Compound, Space group, Theory, Conduction-band DOS effective mass from HSE06 [m_e]
Be2Si2AsP3, C2, "HSE06 with spin-orbit coupling where it matters, at 300 K", 0.39
hexagonal In2CaP2, "P63/mmc, hexagonal", "HSE06 with spin-orbit coupling where it matters, at 300 K", 0.59
monoclinic ZnMg2S3, "Cc, monoclinic", "HSE06 with spin-orbit coupling where it matters, at 300 K", 0.25
rhombohedral Ga2SrAs2O7, "R32, rhombohedral", "HSE06 with spin-orbit coupling where it matters, at 300 K", 4.81